{"formula": "lithium strontium germanide Li2SrGe", "sg": "No. 59", "xc": "HSE", "net magnetization [Bohr magnetons per atom]": 0.00}
{"formula": "Al3 Cr1 H4 O8", "sg": "No. 160", "xc": "r2SCAN+rVV10", "net magnetization [Bohr magnetons per atom]": 0.00}
{"formula": "PrScO3", "sg": "Pnma", "xc": "DFT-LDA", "remark": "4f moments left out", "net magnetization [Bohr magnetons per atom]": 0.00}
{"formula": "barium zinc molybdenum oxide Ba2ZnMoO6", "sg": "No. 164", "xc": "HSE", "net magnetization [Bohr magnetons per atom]": 0.00}
{"formula": "AlB2-type TiB2", "sg": "P6/mmm", "xc": "r2SCAN+rVV10", "net magnetization [Bohr magnetons per atom]": 0.00}
{"formula": "La2MgO4", "sg": "Cmce", "xc": "r²SCAN", "net magnetization [Bohr magnetons per atom]": 0.00}
{"formula": "Ga1 Na1 S1 Te1", "sg": "No. 9", "xc": "r2SCAN+rVV10", "net magnetization [Bohr magnetons per atom]": 0.00}
{"formula": "intermetallic Sr4PbSn", "sg": "No. 11", "xc": "r2SCAN+rVV10", "net magnetization [Bohr magnetons per atom]": 0.00}
{"formula": "intermetallic LiMgPt2", "sg": "No. 225", "xc": "r²SCAN", "net magnetization [Bohr magnetons per atom]": 0.00}
{"formula": "Au1 Cl2 Se6", "sg": "No. 2", "xc": "rev-vdW-DF2", "net magnetization [Bohr magnetons per atom]": 0.00}
{"formula": "Ge2 Nd2 O7", "sg": "No. 14", "xc": "r²SCAN", "remark": "4f moments left out", "net magnetization [Bohr magnetons per atom]": 0.00}
{"formula": "I1 In1 Te1", "sg": "No. 160", "xc": "r2SCAN+rVV10", "net magnetization [Bohr magnetons per atom]": 0.00}
{"formula": "Ca1 Cl1 H1", "sg": "No. 194", "xc": "r2SCAN+rVV10", "net magnetization [Bohr magnetons per atom]": 0.00}
{"formula": "Se4 Si1 Zn2", "sg": "No. 82", "xc": "r²SCAN", "net magnetization [Bohr magnetons per atom]": 0.00}
{"formula": "dysprosium titanium oxide DyTi2O5", "sg": "No. 55", "xc": "r²SCAN", "remark": "4f moments left out", "net magnetization [Bohr magnetons per atom]": 0.00}
{"formula": "tungsten nickel boride W3NiB3", "sg": "No. 63", "xc": "r²SCAN", "net magnetization [Bohr magnetons per atom]": 0.00}
{"formula": "Ba2 Cs2 H3 N1", "sg": "No. 166", "xc": "r2SCAN+rVV10", "net magnetization [Bohr magnetons per atom]": 0.00}
{"formula": "palladium arsenide PdAs2", "sg": "No. 2", "xc": "r2SCAN+rVV10", "net magnetization [Bohr magnetons per atom]": 0.00}
{"formula": "sodium gallium nitride Na2Ga3N3", "sg": "No. 156", "xc": "r²SCAN", "net magnetization [Bohr magnetons per atom]": 0.04}
{"formula": "LiAlP2S6", "sg": "R3", "xc": "r2SCAN+rVV10", "net magnetization [Bohr magnetons per atom]": 0.00}
{"formula": "As2 Mg6 O21 V4", "sg": "No. 12", "xc": "r²SCAN", "net magnetization [Bohr magnetons per atom]": 0.00}
{"formula": "KBi", "sg": "Pmma", "xc": "r2SCAN+rVV10", "net magnetization [Bohr magnetons per atom]": 0.00}
{"formula": "TaNbO4Br2", "sg": "P21/m", "xc": "r2SCAN+rVV10", "net magnetization [Bohr magnetons per atom]": 0.00}
{"formula": "BaMg2S3", "sg": "Cc", "xc": "r²SCAN", "net magnetization [Bohr magnetons per atom]": 0.00}